First-principles data

Cs2K3LiF6 in C2, monoclinic by HISS -> calculated band gap 8.30 eV
Sb2Se2Te in R-3m, rhombohedral, -2% [0001] uniaxial strain by r2SCANh -> calculated band gap 0.57 eV